Simulation summary

GdTa3O9 (space group P21/m), (001) surface, ending in 2 O over Gd, from the bulk band edges by HSE06 -> electron affinity χ 2.89 eV
HfInCuS4 (space group Imma), N_S, Wyck. 8h, x/a = 0, y/b = 0.01, z/c = 0.25, allowed chemical potentials that minimize the defect's E_f by r2SCAN with HSE06 band edges -> formation energy (EF = Eg/2) 1.67 eV
Ba2LaRu0.25Bi0.75O6 (space group P-1), random alloy by HSE06 -> calculated energy gap 3.15 eV
Cu2Rb2S4Ti (space group P4_2/mcm), Er-for-Cu substitution by r2SCAN with HSE06 band edges (remark: further charges may be stable) -> ZPL for capture of a valence-band hole (initial charge state 0) 1.44 eV, Franck-Condon shift dFC for capture of a hole by a center of charge 0 0.24 eV, avg. phonon energy (h⁺ capture at q = 0) 34 meV, lower bound on the HR factor for hole capture at charge 0 7.2, classical energy barrier for hole capture by multiphonon emission at charge 0 1.46 eV, luminescence peak if a centre of charge 0 captures a hole radiatively 1.19 eV